DFT results

| Compound | Symmetry | Theory | CBM effective mass [m0] |
|---|---|---|---|
| MgMnF4 | P21/c | r2SCAN+U | 0.56 |